Crystal & Case & Functional & Remark & Result \\
\hline
InGaZnO$_{4}$ with an amorphous structure & O atom (bonded to 1 In, 1 Ga and 1 Zn; 3.41 Å from the defect) at an O vacancy (charge 0; the missing O was bonded to 1 In, 1 Ga and 1 Zn; nearest metals Zn at 1.7 Å, Ga at 1.7 Å, In at 2.5 Å, Ga at 2.6 Å and In at 2.9 Å) & HSE06 on r2SCAN geometries & such values missed their lab check; a learned potential made the glass; includes a lasting rearrangement of the glass & C_Q(¹⁷O) -2.79 MHz \\
amorphous In-Zn oxide (In:Zn = 1:1) & O atom (bonded to 2 In and 2 Zn; 2.65 Å from the defect) at interstitial H (charge -1; as a hydroxyl; nearest metals In at 2.6 Å, Zn at 2.6 Å, In at 2.6 Å, Zn at 2.7 Å and In at 2.9 Å) & HSE06 on r2SCAN geometries & such values missed their lab check; a learned potential made the glass; it may ionize in a larger cell; metals trap two of the electrons, and in HSE06 such forms are almost never as stable as charge +1 & C_Q(¹⁷O) 2.68 MHz \\
amorphous In-Ga-Zn-O (In:Ga:Zn = 2:2:1) & O atom (bonded to 2 In and 2 Zn; 3.11 Å from the defect) at interstitial H (charge -1; as a hydroxyl; nearest metals Ga at 2.4 Å, Zn at 2.6 Å, Zn at 2.6 Å, In at 2.8 Å and Ga at 2.9 Å) & LAK on r2SCAN geometries & such values missed their lab check; a learned potential made the glass; it may ionize in a larger cell; metals trap two of the electrons, and in HSE06 such forms are almost never as stable as charge +1; the sign means little, as η is near 1 & C_Q(¹⁷O) -1.56 MHz \\
amorphous In-Ga-Zn oxide (In:Ga:Zn = 2:1:1) & O atom (bonded to 3 In and 1 Zn; to 2 In and 1 Zn without the defect; 3.15 Å from the defect) at interstitial H (charge -1; as H on metal; nearest metals In at 1.7 Å, In at 2.1 Å, Zn at 2.5 Å, In at 3.2 Å and In at 3.4 Å) & LAK on r2SCAN geometries & such values missed their lab check; a learned potential made the glass; usually not the lowest form at this charge; includes a lasting rearrangement of the glass & C_Q(¹⁷O) 3.24 MHz \\
amorphous In-Ga-Zn-O (In:Ga:Zn = 4:2:3) & O atom (bonded to 2 In and 2 Zn; 3.04 Å from the defect) at an O vacancy holding two H (charge 0; as two H on metals; the missing O was bonded to 2 In and 2 Ga; nearest metals Ga at 1.7 Å, Ga at 2.2 Å, In at 2.4 Å, In at 2.4 Å and Zn at 3.6 Å) & HSE06 on r2SCAN geometries & such values missed their lab check; a learned potential made the glass & C_Q(¹⁷O) -1.79 MHz \\
amorphous In-Ga-Zn-O (In:Ga:Zn = 5:1:6) & O atom (bonded to 1 In and 3 Zn; to 3 Zn without the defect; 2.62 Å from the defect) at interstitial H (charge -1; as H on metal; nearest metals Zn at 1.7 Å, In at 2.0 Å, In at 2.6 Å, Zn at 3.0 Å and Ga at 3.1 Å) & LAK on r2SCAN geometries & such values missed their lab check; a learned potential made the glass; usually not the lowest form at this charge & C_Q(¹⁷O) 1.55 MHz \\
amorphous In-Ga-Zn-O (In:Ga:Zn = 1:3:2) & O atom (bonded to 1 Ga and 2 Zn; 3.67 Å from the defect) at an O vacancy (charge +2; the missing O was bonded to 1 Ga and 2 Zn; nearest metals Zn at 2.4 Å, Zn at 2.6 Å, Ga at 2.8 Å, Ga at 3.4 Å and Ga at 3.4 Å) & HSE06 on r2SCAN geometries & such values missed their lab check; a learned potential made the glass & C_Q(¹⁷O) 3.25 MHz \\
amorphous indium zinc oxide with an atomic In:Zn ratio of 5:1 & O atom (bonded to 4 In; 3.72 Å from the defect) at interstitial H (charge +1; as a hydroxyl; nearest metals In at 2.6 Å, In at 2.7 Å, In at 2.7 Å, In at 2.8 Å and In at 3.0 Å) & r2SCAN & such values missed their lab check; a learned potential made the glass & C_Q(¹⁷O) -1.21 MHz; EFG tensor asymmetry 0.63 \\
amorphous In-Ga-Zn-O (In:Ga:Zn = 1:2:1) & O atom (bonded to 2 Ga and 1 Zn; 2.82 Å from the defect) at interstitial H (charge -1; as H on metal; nearest metals Ga at 1.6 Å, Zn at 2.1 Å, Ga at 2.7 Å, Ga at 3.1 Å and Ga at 3.2 Å) & HSE06 on r2SCAN geometries & such values missed their lab check; a learned potential made the glass; usually not the lowest form at this charge; includes a lasting rearrangement of the glass & C_Q(¹⁷O) 4.73 MHz \\
Ga$_{2}$O$_{3}$ with an amorphous structure & O atom (bonded to 4 Ga; 2.21 Å from the defect) at an O vacancy holding two H (charge 0; as two H on metals; the missing O was bonded to 3 Ga; nearest metals Ga at 1.7 Å, Ga at 1.9 Å, Ga at 2.1 Å, Ga at 2.9 Å and Ga at 3.2 Å) & r2SCAN & such values missed their lab check; a learned potential made the glass & C_Q(¹⁷O) 3.79 MHz; EFG tensor asymmetry 0.09 \\
amorphous In-Ga-Zn-O (In:Ga:Zn = 2:1:3) & O atom (bonded to 2 In and 1 Ga at 1.93 to 2.19 Å), undefected host, quenched structure no. 2 & HSE06 on r2SCAN geometries & such values missed their lab check; a learned potential made the glass & C_Q(¹⁷O) 3.66 MHz \\
amorphous gallium zinc oxide with an atomic Ga:Zn ratio of 5:1 & O atom (bonded to 3 Ga at 1.86 to 2.00 Å), undefected host, quenched structure no. 2 & r2SCAN with semicore states & such values missed their lab check; a learned potential made the glass & C_Q(¹⁷O) 4.13 MHz \\